First-principles data

* AlMe2Cl adsorbed on bare GaN(10-10), coverage 1.01 per nm², intact: RPA@PBEsol//r2SCAN+rVV10 (remark: not checked against measurements; counts from the monomer, though the vapour can be largely dimers; at best metastable, as a reacted form is lower in r2SCAN+rVV10) adsorption energy, negative when adsorption is favourable -2.67 eV
* HexSH adsorbed on amorphous Al2O3 with 7.2 OH per nm², molecularly adsorbed at 0.45 per nm²: RPBE-D3//r2SCAN+rVV10 (remark: not checked against measurements; one small patch, and a learned potential made the glass; the surface is metastable, as it has a lower form) adsorption energy, negative when adsorption is favourable -1.04 eV